First-principles data

At the transition-state theory on rev-vdW-DF2//r²SCAN+rVV10 (no better than guessing on published processes) level, the initial uptake of RuO4 after the inhibitor 1,2,4-triazole (100 Pa; a layer with a one-molecule gap in each cell wherever it stays) on bare TiN(100) versus amorphous Si3N4 with 4.3 NH2 and 4.3 NH per nm² (precursor at 10 Pa) (remark: this method missed its lab check on sticking probabilities; first steps on ideal surfaces, not a film's selectivity; one patch of a glass that a learned potential made; the slab has a lower form; this approach missed its lab check on selectivity; uptake on TiN(100) may be too high) shows a log₁₀ of the uptake-rate ratio of TiN(100) to Si3N4 at 150 °C of 9.5 and a log₁₀ of the uptake-rate ratio of TiN(100) to Si3N4 at 250 °C of 9.0.